DFT-r2SCAN gives the (110) face of RbSnCl2I (P-1) (18.4 Å thick) a surface energy of 0.11 J/m2.